lithium tetrafluoroaurate (C2/m) by r²SCAN → magnetic moment 0.00 Bohr magnetons per atom
sodium strontium arsenide NaSrAs (P-62m) by r²SCAN → bulk modulus B 37 GPa